Calculated properties

We ran r2SCAN on Cu3AsSe2S2 (Fmm2) (at T = 300 K) and found that its cubic anharmonicity of the forces at classical thermal amplitudes as a percentage of the harmonic term is 25, its percent of heat-carrying phonon scattering due to four-phonon processes is 12 and its 100 × κ_C/(κ_P + κ_C) is 3.
When Mg7Si2O8(OH)6 (P63) (at 300 K) is calculated with r2SCAN, the cubic anharmonicity of the forces at classical thermal amplitudes as a percentage of the harmonic term is 16, the percent of heat-carrying phonon scattering due to four-phonon processes is 8 and the 100 × κ_C/(κ_P + κ_C) is 19.
We ran r²SCAN+rVV10 on the barium sulfide BaS3 (P-421m) (at T = 600 K) and found that its cubic anharmonicity of the forces at classical thermal amplitudes as a percentage of the harmonic term is 29, its percent of heat-carrying phonon scattering due to four-phonon processes is 13 and its 100 × κ_C/(κ_P + κ_C) is 11.
When Sr2PbZrO6 (P21/c) (at 600 K) is calculated with r2SCAN, the cubic anharmonicity of the forces at classical thermal amplitudes as a percentage of the harmonic term is 23, the percent of heat-carrying phonon scattering due to four-phonon processes is 15 and the 100 × κ_C/(κ_P + κ_C) is 30.
When the scandium phosphide ScP5 (P21/m) (at T = 600 K) is calculated with r2SCAN, the cubic anharmonicity of the forces at classical thermal amplitudes as a percentage of the harmonic term is 22, the percent of heat-carrying phonon scattering due to four-phonon processes is 9 and the 100 × κ_C/(κ_P + κ_C) is 5.
When Ba2HOAt (C2/m) (at 600 K) is calculated with r²SCAN+rVV10, the cubic anharmonicity of the forces at classical thermal amplitudes as a percentage of the harmonic term is 28, the percent of heat-carrying phonon scattering due to four-phonon processes is 21 and the 100 × κ_C/(κ_P + κ_C) is 18.
When AcTiAsO2 (Cmcm) (at T = 300 K) is calculated with r2SCAN, the cubic anharmonicity of the forces at classical thermal amplitudes as a percentage of the harmonic term is 17, the percent of heat-carrying phonon scattering due to four-phonon processes is 19 and the 100 × κ_C/(κ_P + κ_C) is 5.
When Cd3ZnTe4 (I-42m) (at 300 K) is calculated with r²SCAN+rVV10, the cubic anharmonicity of the forces at classical thermal amplitudes as a percentage of the harmonic term is 23, the percent of heat-carrying phonon scattering due to four-phonon processes is 27 and the 100 × κ_C/(κ_P + κ_C) is 3.
We ran r2SCAN on ZnAlPSe (R3m) (at T = 600 K) and found that its cubic anharmonicity of the forces at classical thermal amplitudes as a percentage of the harmonic term is 25, its percent of heat-carrying phonon scattering due to four-phonon processes is 21 and its 100 × κ_C/(κ_P + κ_C) is 1.
When Ga2TeS2 (I41md) (at T = 600 K) is calculated with r²SCAN+rVV10, the cubic anharmonicity of the forces at classical thermal amplitudes as a percentage of the harmonic term is 25, the percent of heat-carrying phonon scattering due to four-phonon processes is 17 and the 100 × κ_C/(κ_P + κ_C) is 5.
When Sr2NH (R-3m) (at 300 K) is calculated with r2SCAN, the cubic anharmonicity of the forces at classical thermal amplitudes as a percentage of the harmonic term is 17, the percent of heat-carrying phonon scattering due to four-phonon processes is 6 and the 100 × κ_C/(κ_P + κ_C) is 2.
When the silver bismuth oxide AgBi2O4 (P4/ncc) (at T = 300 K) is calculated with r2SCAN, the cubic anharmonicity of the forces at classical thermal amplitudes as a percentage of the harmonic term is 18, the percent of heat-carrying phonon scattering due to four-phonon processes is 8 and the 100 × κ_C/(κ_P + κ_C) is 8.
When Ca4OCl6 (P63mc) (at T = 300 K) is calculated with r2SCAN, the cubic anharmonicity of the forces at classical thermal amplitudes as a percentage of the harmonic term is 19, the percent of heat-carrying phonon scattering due to four-phonon processes is 16 and the 100 × κ_C/(κ_P + κ_C) is 40.
We ran r2SCAN on YSi3N5 (P212121) (at 600 K) and found that its cubic anharmonicity of the forces at classical thermal amplitudes as a percentage of the harmonic term is 16, its percent of heat-carrying phonon scattering due to four-phonon processes is 18 and its 100 × κ_C/(κ_P + κ_C) is 36.
When the lanthanum nickel oxide La2Ni2O5 (C2/c) (at T = 300 K) is calculated with r²SCAN+U, the cubic anharmonicity of the forces at classical thermal amplitudes as a percentage of the harmonic term is 16, the percent of heat-carrying phonon scattering due to four-phonon processes is 9 and the 100 × κ_C/(κ_P + κ_C) is 17.
When ordered Sr0.5Ca0.5As (P-62m) (at T = 300 K) is calculated with r²SCAN+rVV10, the cubic anharmonicity of the forces at classical thermal amplitudes as a percentage of the harmonic term is 21, the percent of heat-carrying phonon scattering due to four-phonon processes is 4 and the 100 × κ_C/(κ_P + κ_C) is 4.